{"formula": "Ba2Au3Ge", "sg": "Pmm2", "case": "Pd substituting for Au (next to 3 Au), x_Pd = 8.33%", "xc": "r2SCAN", "D(E) averaged from about 0.4 eV below to about 0.4 eV above EF [states/eV per atom]": 0.507}
{"formula": "Ti5Nb3C2N6", "sg": "Pm", "case": "Hf substituting for Nb (next to 1 C and 5 N), 1 in every 6 substituted", "xc": "HSE12s", "D(E) averaged from about 0.4 eV below to about 0.4 eV above EF [states/eV per atom]": 0.306}
{"formula": "L12 PdCu3", "sg": "Pm-3m", "case": "Co substituting for Pd, 1 in every 8 substituted", "xc": "PBEsol", "D(E) averaged from about 0.4 eV below to about 0.4 eV above EF [states/eV per atom]": 0.488, "spin polarisation in the vicinity of the Fermi level [%]": -24.46, "max. atomic spin moment ms [μB]": 1.495}
{"formula": "Y2NiAl8", "sg": "P4/mmm", "case": "neutral Y vacancy, 33-atom cell", "xc": "PBEsol", "D(E) averaged from about 0.4 eV below to about 0.4 eV above EF [states/eV per atom]": 0.318}
{"formula": "η-Fe5Si3", "case": "Co substituting for Si, 1 in every 12 substituted", "xc": "r2SCAN", "remark": "doubtful: the cells may differ in a second way, such as a distortion that only some of them made, so their differences needn't come from the stated change", "D(E) averaged from about 0.4 eV below to about 0.4 eV above EF [states/eV per atom]": 0.591, "spin polarisation in the vicinity of the Fermi level [%]": -53.88, "max. atomic spin moment ms [μB]": 2.874}
{"formula": "MnAgAl2", "sg": "P4/mmm", "case": "Fe substituting for Mn, 1 in every 8 substituted", "xc": "PBEsol", "remark": "doubtful: it relaxed to a cell whose proportions differ from the given one's by over 8%", "D(E) averaged from about 0.4 eV below to about 0.4 eV above EF [states/eV per atom]": 0.522, "spin polarisation in the vicinity of the Fermi level [%]": -42.00, "total spin moment per cell [μB]": 10.61, "max. atomic spin moment ms [μB]": 1.980}
{"formula": "Y2PdGa", "sg": "P4/mmm", "case": "Si substituting for Ga, 1 in 8", "xc": "r2SCAN+SOC", "D(E) averaged from about 0.4 eV below to about 0.4 eV above EF [states/eV per atom]": 0.528}
{"formula": "L21 Co2FeSi", "case": "Rh substituting for Si, 1 in every 8 substituted", "xc": "HSE06", "remark": "doubtful", "D(E) averaged from about 0.4 eV below to about 0.4 eV above EF [states/eV per atom]": 0.141, "total spin moment per cell [μB]": 49}
{"formula": "La8Ir3RhAu3", "sg": "R-3m", "xc": "PBEsol", "D(E) averaged from about 0.4 eV below to about 0.4 eV above EF [states/eV per atom]": 0.568}
{"formula": "La3AgAu", "sg": "Cmcm", "xc": "HSE06", "D(E) averaged from about 0.4 eV below to about 0.4 eV above EF [states/eV per atom]": 0.892, "maximum phonon frequency at Γ (simulation cell) [cm⁻¹]": 103.0}
{"formula": "Mn2FeCo2Ni7", "sg": "P4mm", "case": "Mo substituting for Mn (next to 12 Ni), 1 in 8", "xc": "r2SCAN", "D(E) averaged from about 0.4 eV below to about 0.4 eV above EF [states/eV per atom]": 0.717, "spin polarisation in the vicinity of the Fermi level [%]": -37.97, "total spin moment per cell [μB]": 68.06, "max. atomic spin moment ms [μB]": 3.672}
{"formula": "Zr2Sn", "sg": "Pnma", "case": "neutral Zr self-interstitial, 24-atom simulation cell", "xc": "HSE12s", "D(E) averaged from about 0.4 eV below to about 0.4 eV above EF [states/eV per atom]": 0.625}
{"formula": "6R-TaS2", "sg": "R3m", "xc": "r2SCAN+D3(BJ)", "D(E) averaged from about 0.4 eV below to about 0.4 eV above EF [states/eV per atom]": 0.509}
{"formula": "BaNiCu2", "sg": "R-3m", "case": "Zn substituting for Cu, 1 in every 16 substituted", "xc": "r2SCAN", "D(E) averaged from about 0.4 eV below to about 0.4 eV above EF [states/eV per atom]": 0.604}
{"formula": "MgAg2TeSe4", "sg": "Imma", "case": "neutral Se-on-Ag antisite (site 1 of 2), 32-atom simulation cell", "xc": "HISS", "remark": "doubtful", "D(E) averaged from about 0.4 eV below to about 0.4 eV above EF [states/eV per atom]": 0.114}
{"formula": "Ba4SnP", "sg": "P4/mmm", "case": "neutral P-on-Sn antisite, 24-atom cell", "xc": "PBEsol", "D(E) averaged from about 0.4 eV below to about 0.4 eV above EF [states/eV per atom]": 0.649}
{"formula": "MgSc5Cu4Ni2", "sg": "Cm", "xc": "PBEsol", "D(E) averaged from about 0.4 eV below to about 0.4 eV above EF [states/eV per atom]": 0.675, "formation energy referenced to the Immm phases of MgSc5Cu6 and MgSc5Ni6 [meV per atom]": 0.543}
{"formula": "TiAgCuAl", "sg": "P4mm", "case": "neutral Al-on-Ag antisite, 32-atom cell", "xc": "r2SCAN", "D(E) averaged from about 0.4 eV below to about 0.4 eV above EF [states/eV per atom]": 0.598}
{"formula": "Al2Mo5", "sg": "R-3m", "xc": "HSEsol", "D(E) averaged from about 0.4 eV below to about 0.4 eV above EF [states/eV per atom]": 0.564}
{"formula": "Pd4In3", "sg": "R-3", "case": "Al substituting for In, 1 in 12", "xc": "PBEsol", "D(E) averaged from about 0.4 eV below to about 0.4 eV above EF [states/eV per atom]": 0.372}
{"formula": "ordered Sn0.5Si2Ge1.5C", "sg": "Cm", "case": "neutral C self-interstitial, 30-atom simulation cell", "xc": "PBEsol", "D(E) averaged from about 0.4 eV below to about 0.4 eV above EF [states/eV per atom]": 0.170}
{"formula": "CaScMg4Cu4", "sg": "P-1", "xc": "HSE12s", "D(E) averaged from about 0.4 eV below to about 0.4 eV above EF [states/eV per atom]": 0.468}
{"formula": "TiNb2Al9", "sg": "Fmmm", "case": "Zn substituting for Al (site 4 of 4), 1 in every 27 substituted", "xc": "r2SCAN", "D(E) averaged from about 0.4 eV below to about 0.4 eV above EF [states/eV per atom]": 0.297}
{"formula": "ordered In1.5Al1.5N2As", "sg": "Cm", "case": "neutral vacancy on the In sublattice (site 1 of 3), 36-atom simulation cell", "xc": "r2SCAN", "D(E) averaged from about 0.4 eV below to about 0.4 eV above EF [states/eV per atom]": 0.139}
{"formula": "Pt3Al", "sg": "Pm-3m", "case": "Ti substituting for Pt, 16.7% Ti", "xc": "HSE06", "D(E) averaged from about 0.4 eV below to about 0.4 eV above EF [states/eV per atom]": 0.462}
{"formula": "Mo3VS6Se2", "sg": "Cm", "xc": "GFN1-xTB (tight binding)", "remark": "doubtful: it relaxed to a cell whose proportions differ from the given one's by over 8%", "D(E) averaged from about 0.4 eV below to about 0.4 eV above EF [states/eV per atom]": 0.621}
{"formula": "Sc2Ir3Rh3B4", "sg": "P2/m", "xc": "BLYP", "D(E) averaged from about 0.4 eV below to about 0.4 eV above EF [states/eV per atom]": 0.441}
{"formula": "V2TaNbO8", "sg": "Immm", "case": "neutral Ta-on-V antisite, 36-atom cell", "xc": "PBEsol", "D(E) averaged from about 0.4 eV below to about 0.4 eV above EF [states/eV per atom]": 0.437, "spin polarisation in the vicinity of the Fermi level [%]": 62.86, "total spin moment per cell [μB]": 10.47, "max. atomic spin moment ms [μB]": 1.525}
{"formula": "CrWN2", "sg": "Cm", "case": "Mo substituting for Cr, 1 in every 8 substituted", "xc": "OFR2", "D(E) averaged from about 0.4 eV below to about 0.4 eV above EF [states/eV per atom]": 0.437, "spin polarisation in the vicinity of the Fermi level [%]": 0.12, "total spin moment per cell [μB]": 1.468, "max. atomic spin moment ms [μB]": 2.734}
{"formula": "Ag2CuSnSe4", "sg": "I-4", "case": "neutral Cu-on-Sn antisite, 32-atom simulation cell", "xc": "r2SCAN", "D(E) averaged from about 0.4 eV below to about 0.4 eV above EF [states/eV per atom]": 0.594}
{"formula": "FeRhPdZn", "sg": "F-43m", "case": "Al substituting for Fe, 1 in every 8 substituted", "xc": "r2SCAN", "D(E) averaged from about 0.4 eV below to about 0.4 eV above EF [states/eV per atom]": 0.519, "spin polarisation in the vicinity of the Fermi level [%]": -57.72, "total spin moment per cell [μB]": 28.64, "max. atomic spin moment ms [μB]": 3.449}
{"formula": "AuBiAs", "sg": "P213", "case": "neutral Au-on-Bi antisite, 24-atom simulation cell", "xc": "r2SCAN+D3(BJ)-ATM", "D(E) averaged from about 0.4 eV below to about 0.4 eV above EF [states/eV per atom]": 0.436}